Calculated properties

| crystal | space group | case | method | (S²σ/τ)_max at T = 300 K [×10¹⁰ W/(m K² s)] | (S²σ/τ)_max at T = 600 K [×10¹⁰ W/(m K² s)] | (S²σ/τ)_max at T = 900 K [×10¹⁰ W/(m K² s)] |
|---|---|---|---|---|---|---|
| BiCuP$_{2}$Se$_{6}$ | R$\bar{3}$ | electrons | HSE06 + spin-orbit coupling | 9.3 | 17 | 19 |